DFT results

When an extra B atom in amorphous Ni55W45 (relaxed from the largest voids, mean over sites) is calculated with RPBE on r2SCAN geometries (remark: the same calculation in r2SCAN missed its lab check; a learned potential made the glass; single hops understate the barrier to diffusion), the barrier of the easiest single hop is 1.23 eV.
We ran DFT (r2SCAN) on an W atom dissolved interstitially in amorphous Ni₅₅W₄₅ (largest-void insertion with ionic relaxation, mean of the per-site values) (remark: this method missed its lab check; a learned potential made the glass; single hops understate the barrier to diffusion) and found that its barrier of the easiest single hop is 2.02 eV.
We ran RPBE on r2SCAN geometries on an Zr atom dissolved interstitially in amorphous Ti₃₈B₂₅N₃₇ (largest-void insertion with ionic relaxation, mean of the per-site values) (remark: the same calculation in r2SCAN missed its lab check; a learned potential made the glass; some hops don't start from their lowest state; other atoms move most in some hops; single hops understate the barrier to diffusion) and found that its barrier of the easiest single hop is 1.47 eV and its solution energy at the easiest hop's saddle (against bulk Zr) is 0.38 eV.
When an Ga atom dissolved interstitially in amorphous Ni₆₀Nb₄₀ (largest-void insertion with ionic relaxation, mean of the per-site values) is calculated with DFT (r2SCAN) (remark: this method missed its lab check; a learned potential made the glass; single hops understate the barrier to diffusion), the barrier of the easiest single hop is 1.19 eV.
We ran DFT (r2SCAN) on an extra Ge atom in amorphous Ti47N33O20 (relaxed from the largest voids, mean over sites) (remark: this method missed its lab check; a learned potential made the glass; other atoms move most in some hops; single hops understate the barrier to diffusion) and found that its barrier of the easiest single hop is 1.42 eV and its solution energy at the easiest hop's saddle (against bulk Ge) is 2.98 eV.
We ran RPBE on r2SCAN geometries on an Si atom dissolved interstitially in amorphous Ta₄N₅ (largest-void insertion with ionic relaxation, mean of the per-site values) (remark: the same calculation in r2SCAN missed its lab check; a learned potential made the glass; single hops understate the barrier to diffusion) and found that its barrier of the easiest single hop is 1.07 eV.
When an Re atom dissolved interstitially in amorphous Ti₃₅Al₁₅N₅₀ (largest-void insertion with ionic relaxation, mean of the per-site values) is calculated with PBEsol on r2SCAN geometries (remark: the same calculation in r2SCAN missed its lab check; a learned potential made the glass; single hops understate the barrier to diffusion), the barrier of the easiest single hop is 1.91 eV and the solution energy at the easiest hop's saddle (against bulk Re) is 3.63 eV.
When an Zn atom dissolved interstitially in amorphous Mo₂C (largest-void insertion with ionic relaxation, mean of the per-site values) is calculated with DFT (r2SCAN) (remark: this method missed its lab check; a learned potential made the glass; single hops understate the barrier to diffusion), the barrier of the easiest single hop is 1.39 eV and the solution energy at the easiest hop's saddle (against bulk Zn) is 2.96 eV.
We ran DFT (r2SCAN) on an Hf atom dissolved interstitially in amorphous Ni₅₀Ta₅₀ (largest-void insertion with ionic relaxation, mean of the per-site values) (remark: this method missed its lab check; a learned potential made the glass; other atoms move most in some hops; single hops understate the barrier to diffusion) and found that its barrier of the easiest single hop is 1.79 eV.
We ran PBEsol on r2SCAN geometries on an extra Si atom in amorphous Ni50Zr50 (relaxed from the largest voids, mean over sites) (remark: the same calculation in r2SCAN missed its lab check; a learned potential made the glass; single hops understate the barrier to diffusion) and found that its barrier of the easiest single hop is 0.77 eV.
We ran RPBE on r2SCAN geometries on an Y atom dissolved interstitially in amorphous Ni₅₅W₄₅ (largest-void insertion with ionic relaxation, mean of the per-site values) (remark: the same calculation in r2SCAN missed its lab check; a learned potential made the glass; other atoms move most in some hops; single hops understate the barrier to diffusion) and found that its barrier of the easiest single hop is 2.15 eV.
When an extra Y atom in amorphous Ru37Ta37N26 (relaxed from the largest voids, mean over sites) is calculated with DFT (r2SCAN) (remark: this method missed its lab check; a learned potential made the glass; some hops end in hardly any well; single hops understate the barrier to diffusion), the barrier of the easiest single hop is 2.73 eV and the solution energy at the easiest hop's saddle (against bulk Y) is 2.07 eV.